First-principles data

r²SCAN predicts that VRh (space group P2/m) (ε_biax = +1% in the (001) plane) has a d_max from V to its first coordination shell of 2.781 Å and a lattice strain Δd/d_0 of the (001) planes of -0.789 %.